With GGA-PBEsol, we obtain for AgCl₆Cs₂Sc in P4/mmm (P4/mmm ordered phase, 67% dissimilar pairs) a ρ of 3.753 g/cm³ and an average distance from each atom to its closest neighbor of 2.709 Å.
With GGA-PBEsol, we obtain for Pt₅Si₆ in C2/c (under 6 GPa pressure) a ρ of 11.31 g/cm³, an average distance from each atom to its closest neighbor of 2.370 Å and a first-shell ⟨d⟩ at the Pt site of 2.577 Å.